DFT results

transition state of the gas-phase reaction MoH2Cp2 + HOSiH2OSiH2OH → MoH(OSiH2OSiH2OH)Cp2 + H2, singlet path; path: proton relay through the neighboring OH; second reactant: a molecular model of a pair of neighbouring silanols; surface modeled: silica | ωB97X-D3(BJ) | magnitude of the imaginary frequency 599 cm-1 | Mo-O distance (additional bond between the two reactants) 2.86 Å | Mo-O Mayer bond order (additional bond between the two reactants) 0.19 | Mo-H distance (additional bond between the two reactants) 2.37 Å | Mo-H Mayer bond order (additional bond between the two reactants) 0.17 | total Hirshfeld charge on the first reactant's atoms 0.63 e
transition state of the gas-phase ligand exchange Ru(C2H5)Cp(CO)2 + AlH(CH3)2 → RuHCp(CO)2 + Al(C2H5)(CH3)2, singlet PES | ωB97X-D3(BJ) | magnitude of the imaginary frequency 402 cm-1 | Ru-Al distance (additional bond between the two reactants) 2.93 Å | Ru-Al Mayer bond order (additional bond between the two reactants) 0.20 | total Hirshfeld charge on the first reactant's atoms 0.36 e
transition state of the gas-phase silylation Rh(acac)(cod) + SiH4 → Rh(SiH3)(cod) + Hacac, singlet path, step 2 of 2; Hacac: acetylacetone (enol), acac: acetylacetonate, cod: 1,5-cyclooctadiene | ωB97X-D3(BJ) | magnitude of the imaginary frequency 182 cm-1 | Rh-H distance (additional bond between the two reactants) 1.52 Å | Rh-H Mayer bond order (additional bond between the two reactants) 0.72 | total Hirshfeld charge on the first reactant's atoms 0.12 e
the transition state of the gas-phase ligand exchange Nb(CH3O)5 + Si2H6 → NbH(CH3O)4 + CH3OSiH2SiH3, singlet path | ωB97X-D3(BJ) | magnitude of the imaginary frequency 97 cm-1 | Nb-Si distance (additional bond between the two reactants) 2.97 Å | Nb-Si Mayer bond order (additional bond between the two reactants) 0.23 | total Hirshfeld charge on the first reactant's atoms 0.20 e
first-order saddle point on the gas-phase ligand-exchange pathway from SiH<sub>3</sub>N(CH<sub>3</sub>)<sub>2</sub> + SiCl<sub>4</sub> to SiH<sub>2</sub>ClN(CH<sub>3</sub>)<sub>2</sub> + SiHCl<sub>3</sub>, singlet PES | ωB97X-D3(BJ) | magnitude of the imaginary frequency 140 cm-1 | total Hirshfeld charge on the first reactant's atoms 0.10 e
the transition state of the gas-phase oxidative addition Rh(acac) + SiH2Cl2 → RhH(SiHCl2)(acac), singlet path, step 2 of 2; acac: acetylacetonate | ωB97X-D3(BJ) | magnitude of the imaginary frequency 56 cm-1 | Rh-Cl distance (additional bond between the two reactants) 2.44 Å | Rh-Cl Mayer bond order (additional bond between the two reactants) 0.40 | total Hirshfeld charge on the first reactant's atoms -0.03 e
first-order saddle point on the gas-phase ligand-exchange pathway from SnCl<sub>4</sub> + BH<sub>3</sub> to SnHCl<sub>3</sub> + BH<sub>2</sub>Cl, singlet PES | ωB97X-D3(BJ) | magnitude of the imaginary frequency 76 cm-1 | Sn-B distance (additional bond between the two reactants) 2.54 Å | Sn-B Mayer bond order (additional bond between the two reactants) 0.22 | total Hirshfeld charge on the first reactant's atoms 0.15 e
transition state of the gas-phase ligand exchange Rh(cod)Cp + AlCl3 → Rh(cod)Cl + AlCpCl2, singlet path, step 1 of 2; cod: 1,5-cyclooctadiene | ωB97X-D3(BJ) | magnitude of the imaginary frequency 38 cm-1 | total Hirshfeld charge on the first reactant's atoms 0.35 e